DFT results

With PET-MAD-S 1.6+D3(BJ) (machine-learned potential), we obtain for SnMoS4 (P-6m2) (+1.5% (0001) biaxial strain) a lowest zone-center optical phonon frequency (negative if imaginary) of -37.43 1/cm.
Calculations on wurtzite cadmium monosulfide with PBE+D3(BJ) yield a lowest zone-center optical phonon frequency (negative if imaginary) of 36.59 1/cm.
With DFT (PBE), we obtain for NbRuCoAl (P4mm) a lowest zone-center optical phonon frequency (negative if imaginary) of 159.5 1/cm.
With PET-OMAD-S (machine-learned potential), we obtain for BaCd2Sb2 (P-3m1) a lowest zone-center optical phonon frequency (negative if imaginary) of 38.43 1/cm.
Calculations on TaTi2VO8 (Pmmm) with PET-OMat-S (machine-learned potential) yield a lowest zone-center optical phonon frequency (negative if imaginary) of -207.8 1/cm.
With DFT (PBEsol), we obtain for Mg3SSeTe (Imm2) a lowest zone-center optical phonon frequency (negative if imaginary) of 54.20 1/cm, a mean high-frequency relative permittivity of 4.940 and a directionally averaged long-wavelength refractive index of 2.223.
With PET-OMat-S (machine-learned potential), we obtain for Ni2Ge3 (P-3m1) (remark: doubtful: it relaxed to a cell whose proportions differ from the given one's by over 8%) a lowest zone-center optical phonon frequency (negative if imaginary) of 78.11 1/cm.
Calculations on graphite (carbon) (P6_3/mmc) (+1% (0001) biaxial strain) with rev-vdW-DF2 yield a lowest zone-center optical phonon frequency (negative if imaginary) of 45.31 1/cm.
Calculations on zincblende Sn0.5Ge0.5 (-3% (001) biaxial strain) with PET-OMAD-S (machine-learned potential) yield a lowest zone-center optical phonon frequency (negative if imaginary) of 233.3 1/cm.
Calculations on nickel tungsten oxide (P2/c) with DFT (r2SCAN) (remark: not the ground state) yield a lowest zone-center optical phonon frequency (negative if imaginary) of 96.27 1/cm.
With DFT (PBE), we obtain for a sheet of cadmium dibromide (lattice parameters set to CdCl2 values) a lowest zone-center optical phonon frequency (negative if imaginary) of 69.63 1/cm.
With PBE+D3(BJ), we obtain for TiPtS4 (P2/m) (at 1.5 GPa) a lowest zone-center optical phonon frequency (negative if imaginary) of -200.1 1/cm.
With DFT (PBEsol), we obtain for yttrium monoaluminate (R-3c) (+1.5% (0001) biaxial strain) (remark: doubtful) a lowest zone-center optical phonon frequency (negative if imaginary) of 49.75 1/cm.
Calculations on ZrTaTi2Si4 (Pmm2) with PET-MAD-S 1.6 (machine-learned potential) yield a lowest zone-center optical phonon frequency (negative if imaginary) of -53.59 1/cm.
With SevenNet-l3i5 (machine-learned potential), we obtain for SrAl2HfO6 (I-42m) a lowest zone-center optical phonon frequency (negative if imaginary) of -211.5 1/cm.
Calculations on ZrTaHf2N4 (R-3m) with PET-OMAD-S (machine-learned potential) yield a lowest zone-center optical phonon frequency (negative if imaginary) of 90.69 1/cm.
With MACE-MPA-0 (machine-learned potential), we obtain for Ag2AuSn (Pmm2) a lowest zone-center optical phonon frequency (negative if imaginary) of 42.21 1/cm.
With GFN1-xTB (tight binding), we obtain for 4H-germanium (-1.5% (0001) biaxial strain) a lowest zone-center optical phonon frequency (negative if imaginary) of 40.10 1/cm.
Calculations on TiSSe (P3m1) (lattice parameters set to ZrSSe values) with optB88-vdW yield a lowest zone-center optical phonon frequency (negative if imaginary) of 47.90 1/cm.
Calculations on MgCuP (P-62m) with PET-OMat-S (machine-learned potential) yield a lowest zone-center optical phonon frequency (negative if imaginary) of 81.43 1/cm.
Calculations on RuWO5 (Amm2) with DFT (PBEsol) yield a lowest zone-center optical phonon frequency (negative if imaginary) of 64.13 1/cm.
With DFT (PBEsol), we obtain for ruthenium monoaluminide (P-6m2) (lattice parameters set to RuIr values) a lowest zone-center optical phonon frequency (negative if imaginary) of 174.8 1/cm.
Calculations on Co2PtO4 (Imma) with PET-OMat-S (machine-learned potential) (remark: not the ground state) yield a lowest zone-center optical phonon frequency (negative if imaginary) of 131.5 1/cm.
With PET-OMAD-S (machine-learned potential), we obtain for SbGaS2Te (Imm2) a lowest zone-center optical phonon frequency (negative if imaginary) of -154.9 1/cm.